Compound	Space group	Method	Total magnetic moment per atom [μB per atom]
MnRu	P4/mmm, #123	PBEsol+SOC	0.00